We ran r2SCAN with half a core hole on an O atom (neighbours Ga at 1.91 Å (which has 3 O), Zn at 2.02 Å (4 O), Zn at 2.07 Å (4 O), Zn at 2.08 Å (4 O); 2.74 Å from the defect) at an O vacancy (charge 0; the missing O was bonded to 2 Ga and 1 Zn; nearest metals Ga at 1.4 Å, Ga at 1.5 Å, Zn at 2.8 Å, In at 2.9 Å and In at 3.4 Å) in InGaZnO4 with an amorphous structure (remark: such values missed their lab check; a learned potential made the glass; includes a lasting rearrangement of the glass) and found that its E_onset(with defect) − E_onset(without defect) for the same atom's O K-edge absorption is -0.55 eV and its O K-edge XANES centroid shift (same atom, with defect minus without) is -0.22 eV.